Computed values

WC run on ordered KAuSe0.5S0.5 in Pmc21 (remark: doubtful: it includes the strain energy of another functional's geometry) finished: enthalpy of formation = -0.70 eV atom⁻¹
SevenNet-l3i5 (machine-learned potential) run on Ag1 Al1 Au2 in P4/mmm (remark: doubtful: it relaxed to a cell whose proportions differ from the given one's by over 8%) finished: lowest q = 0 optical phonon frequency ν_opt (minus sign if imaginary) = 47.03 cm-1